compound, case, theory, remark, result
bare Ru(0001), "reaction Ru(cymene)(chd) → Ru(cymene)* + chd* (Ru(cymene)(chd) = (1,3-cyclohexadiene)(p-cymene)ruthenium) at a full inhibitor layer of (dimethylamino)trimethylsilane (bound by SiMe3(NMe2) → SiC5H14N* + ½ H2; 1.9 per nm²), less one molecule per cell,, 1.57 nm² cell", r²SCAN+rVV10, a spectator ligand has slipped on or left its metal; an unconfirmed saddle, "reacting Ru-C distance at the transition state, shortest of 5 2.11 angstrom; TS Ru–C distance (reacting, longest of 5) 2.95 angstrom; reacting ruthenium–ruthenium internuclear distance in the activated complex 2.63 angstrom"
Cu(111) (clean surface), "reaction Ru(tmm)(CO)3 → Ru(tmm)(CO)2* + CO* (Ru(tmm)(CO)3 = tricarbonyl(trimethylenemethane)ruthenium) at a full inhibitor layer of 2,2,6,6-tetramethyl-3,5-heptanedione (enol) (bound by Hthd → C11H19O2* + ½ H2; 1.3 per nm²), 1.48 nm² cell", r²SCAN+rVV10, "the inhibitors move aside, over an unknown barrier", Ru–C distance between the reacting atoms in the transition state 2.65 angstrom; C–Cu distance between the reacting atoms in the transition state 1.86 angstrom